PBE0-D3(BJ)/SMD//B3LYP-D4 gives the aqueous cleavage of the Si-O bond of Si(OH)3-OAl(OH)3⁻ (a cluster model of a silicate of Al) by HF with H3O⁺ (3 additional explicit water molecules, 1 M preassociated etchant, associative pathway) (remark: this method missed its lab check; the metal has fewer neighbors than in many solids, so may react far more easily than its film; the metal may hold too few waters; forms with a further bridge, which can be much lower, were left out) a Gibbs energy barrier at 25 °C (largest rise from the reactants or any minimum reached first) of 60.9 kJ/mol and a log10 of the Eyring rate per bond in s⁻¹ (25 °C, 1 mol/L of preassociated etchant) of 2.1.
PBE0-D3(BJ)/SMD//B3LYP-D4 predicts that the aqueous cleavage of the Ge-O bond of Ge(OH)2F-OSiH3 (a cluster model of SiGe's oxide) by water (3 further explicit waters, in pure water, associative path) (remark: this method missed its lab check) has a Gibbs energy barrier at 25 °C (largest rise from the reactants or any minimum reached first) of 25.3 kJ/mol and a log10 of the Eyring rate per bond in s⁻¹ (25 °C, in pure water) of 8.4.
ωB97M-V/C-PCM//B3LYP-D4 gives the rupture of the Si–N linkage of Si(NH2)3–NHSiH3 (a molecular model of silicon nitride) by HF and H3O⁺ acting together in water (3 additional explicit water molecules, 1 M preassociated etchant, associative pathway) (remark: this method missed its lab check; probably overstates the barrier, as another protonated group would leave first; another path, with a much lower barrier, may be taken instead; ωB97M-V's Si-N barriers are far below those from measured etch rates) a Gibbs energy barrier at 25 °C (largest rise from the reactants or any minimum reached first) of 55.1 kJ/mol and a log10 of the Eyring rate per bond in s⁻¹ (25 °C, 1 mol/L of preassociated etchant) of 3.1.
ωB97M-V/C-PCM//B3LYP-D4 predicts that the aqueous cleavage of the Si-N bond of Si(NH2)2-NH in the ring Si(NH2)2NH(SiH2NH) (a cluster model of silicon nitride) by HF2⁻ (3 further explicit waters, etchant at 1 mol/L, associative path) (remark: this method missed its lab check; ωB97M-V's Si-N barriers are far below those from measured etch rates) has a Gibbs energy barrier at 25 °C (largest rise from the reactants or any minimum reached first) of 53.3 kJ/mol and a log10 of the Eyring rate per bond in s⁻¹ (25 °C, 1 mol/L of etchant) of 3.5.
PBE0-D3(BJ)/SMD//B3LYP-D4 predicts that the aqueous Si(OH)3-NHBH2 + H3PO4 reaction (Si–N cleavage, SiBN cluster model) (with 3 extra water molecules treated explicitly, 1 mol L⁻¹ etchant, direct pathway involving no adduct) (remark: this method missed its lab check; ωB97M-V's Si-N barriers are far below those from measured etch rates) has a Gibbs energy barrier at 25 °C (largest rise from the reactants or any minimum reached first) of 101.9 kJ/mol and a log10 of the Eyring rate per bond in s⁻¹ (25 °C, 1 mol/L of etchant) of -5.1.
LC-ωPBE-D3(BJ)/SMD//B3LYP-D4 gives the aqueous cleavage of the Si-O bond of Si(CH3)-O at a corner of the cage Si4O6, whose other corners bear H (a cluster model of a low-k organosilicate) by water (in pure water, 3 extra waters treated explicitly, associative pathway other than the most favorable one found) (remark: this method missed its lab check) a Gibbs energy barrier at 25 °C (largest rise from the reactants or any minimum reached first) of 95.0 kJ/mol.
ωB97M-V/SMD//B3LYP-D4 gives the aqueous cleavage of the Si-N bond of SiCl(OH)2-NHSiH3 (a cluster model of nitride with leftover Cl) by acid hydrolysis with H3O⁺ (with 3 extra explicit water molecules and 1 M etchant, via an associative route) (remark: this method missed its lab check; ωB97M-V's Si-N barriers are far below those from measured etch rates) a Gibbs energy barrier at 25 °C (largest rise from the reactants or any minimum reached first) of 54.2 kJ/mol, a log10 of the Eyring rate per bond in s⁻¹ (25 °C, 1 mol/L of etchant) of 3.3 and a log10 of the second-order Eyring rate constant per bond in L mol⁻¹ s⁻¹ (25 °C, dilute limit) of 3.3.
ωB97M-V/C-PCM//B3LYP-D4 gives aqueous-phase Si–N bond breaking by H3PO4 in silicon nitride modeled by the Si(OH)3-NHSiH3 cluster (with 3 extra explicit water molecules and 1 M etchant, via an associative route) (remark: this method missed its lab check; ωB97M-V's Si-N barriers are far below those from measured etch rates) a Gibbs energy barrier at 25 °C (largest rise from the reactants or any minimum reached first) of 39.8 kJ/mol and a log10 of the Eyring rate per bond in s⁻¹ (25 °C, 1 mol/L of etchant) of 5.8.
r²SCAN-D4/SMD//B3LYP-D4 predicts that aqueous silicon–hydrogen bond oxidation in the Si(SiH3)3–H cluster model of Si with H2O2 as the oxidizer (extra explicit H2O: 3, etchant: 1 M, path: alternative to the lowest found, mechanism: one-step oxidation) (remark: this method missed its lab check; a closed shell was kept, though an open one is lower) has a Gibbs energy barrier at 25 °C (largest rise from the reactants or any minimum reached first) of 99.5 kJ/mol.
LC-ωPBE-D3(BJ)/SMD//B3LYP-D4 predicts that aqueous-phase Si–N bond breaking by H2SO4 in silicon nitride modeled by the Si(NH2)3-NH2 cluster (3 additional explicit water molecules, 1 M preassociated etchant, alternative associative pathway, not the lowest path found) (remark: this method missed its lab check; ωB97M-V's Si-N barriers are far below those from measured etch rates) has a Gibbs energy barrier at 25 °C (largest rise from the reactants or any minimum reached first) of 38.1 kJ/mol.
r²SCAN-D4/SMD//B3LYP-D4 predicts that the aqueous oxidation of the Si-Si bond of SiH3-SiH3 (a cluster model of silicon) by H2O2 (3 further explicit waters, etchant at 1 mol/L, multistep oxidation) (remark: this method missed its lab check) has a Gibbs energy barrier at 25 °C (largest rise from the reactants or any minimum reached first) of 89.6 kJ/mol and a log10 of the Eyring rate per bond in s⁻¹ (25 °C, 1 mol/L of etchant) of -2.9.
ωB97M-V/C-PCM//B3LYP-D4 gives Si–O bond cleavage in Si(OSiH3)2(OH)-OSiH3 (SiO2 cluster model) by HF with HCl in aqueous solution (3 additional explicit water molecules, 1 M preassociated etchant, alternative associative pathway, not the lowest path found) (remark: this method missed its lab check; a structure keeps a stray imaginary mode) a Gibbs energy barrier at 25 °C (largest rise from the reactants or any minimum reached first) of 70.3 kJ/mol.